Computed values

bare W(110) substrate, ordered monolayer of the carboxylic acid C12H24O3 (R-COOH → RCOO* + ½ H2, R = 11-hydroxyundecyl), molecular coverage 4.72 nm⁻², 1 per periodic cell by rev-vdW-DF2 (remark: this kind of calculation missed its lab check) -> height of the monolayer's topmost atom above that of the uncoated surface, excluding hydrogen atoms 15.3 Å
initially bare Ir(111), after adsorbing 1.3 Br per nm², removal of one surface atom as Ir(g), 0.76 nm² cell by RPBE//r2SCAN+rVV10 (remark: not checked against measurements; an upper bound) -> E_removal (easiest site found, any ligands from the surface) 7.60 eV
Si3Ge (P-4m2) with B on 2.08% of the Si sites (7.5×10²⁰ cm⁻³), ordered alloy, periodic array of neutral dopants, site beside 4 Si, at the undoped r2SCAN lattice, site symmetry -42m, no spin-orbit coupling by LAK on r2SCAN geometries (remark: not checked against measurements; another form is close in energy, and other methods may prefer it) -> doped-to-undoped band velocity ratio at the Fermi surface, corrected for supercell band folding 0.99, unfolded-band spectral weight at k_F 99 %, contribution of boron orbitals to the band on the Fermi surface (FS) 2.0 %, pre-doping band weight on the replaced atom at E_F 1.3 %
SiN* ⟶ N* + Si* dissociation on the Si-terminated (110) facet of Mo₃Si by RPBE//rev-vdW-DF2 (remark: not checked against measurements) -> reaction energy for separately adsorbed reactants and products 0.30 eV
RuAl in Pm3̄m, point defect Co_Al, rich conditions defined by equilibrium with the elemental solids or by vacancy formation energies falling to zero, other intermetallic or compound phases disregarded by optB86b-vdW on r2SCAN geometries (remark: not checked against measurements) -> solution energy of Co under Ru-rich conditions, relative to bulk Co 0.74 eV, solution energy of Co under Al-rich conditions, relative to bulk Co 2.00 eV
F in place of one Ti atom 2.2 Å below the TiN(100) surface, F relaxes off the site by r2SCAN+rVV10 on rescaled rev-vdW-DF2 geometries (remark: the same calculation in rev-vdW-DF2 missed its lab check on pure metals; metastable, as a structure with a displaced host atom lies lower; reference state: run without spin, though it may be magnetic) -> E_seg (vs. equivalent site 4.2 Å deep, negative when this site is preferred) -0.82 eV
c-BN, point defect As_B by HSE06 -> 0–0 transition energy for hole capture starting from charge state +1 3.96 eV, reorganisation energy λ for hole capture by a centre of charge +1 1.43 eV, mean phonon energy E_ph for capture of a hole by the +1 charge state 97 meV, lower-bound Huang-Rhys factor for capture of a hole by the defect with charge +1 14.8, classical hole capture barrier from the configuration coordinate diagram (initial charge +1) 1.12 eV, PL band maximum ħω_max for radiative capture of a VBM hole in charge state +1 2.53 eV
the Al adatom on Al-terminated D022 Al3Hf(101), ideal cut, lowest-energy termination by RPBE (remark: the same calculation in r2SCAN missed its lab check on pure metals' adatoms) -> activation energy for migration along [010] 0.24 eV, Arrhenius activation energy for diffusion (formation + migration) in direction [010], stoichiometric material at 300 °C 1.05 eV, migration energy perpendicular to [010] 0.31 eV, diffusion activation energy Q = E_f + E_m across [010], stoichiometric crystal at 300 °C 1.12 eV
gaseous ZrCl(NH2)⁺, doublet, cation of: amidochlorozirconium by ωB97X-D3(BJ) -> zero-point vibrational energy (ZPVE) 0.695 eV, minimum harmonic frequency ω_min 118 cm⁻¹, highest normal-mode frequency (harmonic) 3596 cm⁻¹
zinc- and zirconium-codoped wurtzite GaN, with 16.7% and 16.7% of cation sites occupied, respectively, (0001) film, 0% biaxial strain, one Ga₃₂Zn₈Zr₈N₄₈ SQS, single-domain by LDA (remark: not checked against measurements) -> piezoelectric modulus e33 1.96 C/m², piezoelectric modulus e31 -0.57 C/m², piezoelectric modulus e15 -0.31 C/m², piezoelectric stress constant e31,f of a clamped thin film -1.46 C/m²
fluorinated monoclinic HfO2(001), with 7.6 bridging F per nm², etch step HF(g) → F (on 1 Hf) + H (on 1 O) (HF splitting its H-F bond, starting over Hf and O), 1.06 nm² slab cell by RPBE//r2SCAN+rVV10 (remark: not checked against measurements; the surface is metastable, as it has a lower form) -> energy of the product relative to the separated reactants -0.98 eV
reaction SiCl₃OH* → SiCl₃* + OH* on Ru/Si-terminated CsCl-type RuSi(110) by RPBE//rev-vdW-DF2 (remark: not checked against measurements) -> reaction energy for separately adsorbed reactants and products -0.41 eV